First-principles data

Formula  Space group  Method  300 K lattice-scattering resistivity in the basal plane [micro-ohm cm]  Phonon contribution to the c-axis resistivity at 300 K [micro-ohm cm]  Electron-phonon coupling strength λ  Electron mean free path at 300 K [nm]
rhombohedral AlCu2Ba  R-3m, No. 166  PBEsol  13.27  68.27  0.397  7.733